Calculated properties

(110) cubic GdLi3N2 surface (No. 206) / r²SCAN / surface energy γ: 1.1 J/m^2